We ran HISS on interstitial F in amorphous In-Ga-Zn oxide (In:Ga:Zn = 10:1:1) (at a site where it rests at charge -1 as a fluoride ion, with F bonded to In at 2.14 Å, In at 2.17 Å, Fermi level at the conduction band minimum, against ½F2) (remark: a learned potential made the glass; not checked against measurements; one site in one model) and found that its formation energy (charge -1) is -3.00 eV.
We ran rev-vdW-DF2 on Hf(HCl)(NH2)Cl2(ads) on HfN(100) with Hf/N termination (remark: this method missed its lab check; the program warned about an electronic state) and found that its formation energy (against Hf(s), HCl(g), NH3(g) and H2(g)) is -6.24 eV.
We ran optB88-vdW//rev-vdW-DF2 on NH2 adsorbed on Al/Co-terminated CoAl(110) (remark: the same calculation in rev-vdW-DF2 missed its lab check) and found that its formation energy (against NH3(g) and H2(g)) is -0.66 eV.
When a neutral Vac_C center in hafnium monocarbide (Fm-3m) (rich conditions defined by equilibrium with the elemental solids or by vacancy formation energies falling to zero, other intermetallic or compound phases disregarded) is calculated with PBEsol on r²SCAN geometries (remark: not checked against measurements), the formation energy (Hf-rich) is 0.00 eV and the formation energy (C-rich) is 1.22 eV.
We ran optB88-vdW//rev-vdW-DF2 on WO(N(CH3)2) adsorbed on W(110) (remark: the same calculation in rev-vdW-DF2 missed its lab check) and found that its formation energy (against W(s), CH4(g), NH3(g), H2O(g) and H2(g)) is -0.58 eV.
When interstitial molecular N2 in amorphous In-Ga-Zn-O with In:Ga:Zn of 4:1:1 (site beside a cavity, molecular N2 when q = 0, no metal–N bond at either end, n-type limit with E_F at the CBM, vs. N2 gas) is calculated with HSE06 (relaxed in HSE06) (remark: a learned potential made the glass; not checked against measurements; without dispersion; one site in one model), the formation energy (charge 0) is 0.82 eV.
We ran optB88-vdW//rev-vdW-DF2 on SiICH3 adsorbate on the silicon-terminated (111) face of TiSi2 in the C54 structure (remark: the same calculation in rev-vdW-DF2 missed its lab check) and found that its formation energy (against CH4(g), SiH4(g), HI(g) and H2(g)) is -1.17 eV.
We ran optB88-vdW//rev-vdW-DF2 on the Si-terminated TiSi(210) slab with SiCl2SiCl3 adsorbed (bulk axes b < c < a) (remark: the same calculation in rev-vdW-DF2 missed its lab check) and found that its formation energy (against HCl(g), SiH4(g) and H2(g)) is -6.25 eV.